formula, system, functional, remark, result
otherwise H-covered Si(001) with a (2×1) reconstruction, "reaction PH2C(CH3)3(g) → PHC(CH3)3* + H* (dissociative adsorption) at neighbouring atoms of two dimers in one row (bare Si and bare Si), 2.36 nm² cell", rev-vdW-DF2//r²SCAN+rVV10, not checked against measurements, adsorption energy before reaction (negative if bound) -1.58 eV; reaction energy (from the separated reactants to the product) -2.67 eV
hydroxylated α-cristobalite SiO2(101) with 4.9 single silanols per nm², "reaction O-H* + BCl3 → O-BCl2* + HCl (first ligand exchange), 1.63 nm² cell", ωB97M-V//r²SCAN+rVV10 with a CCSD(T) cluster correction, not checked against measurements, adsorption energy before reaction (negative if bound) -0.67 eV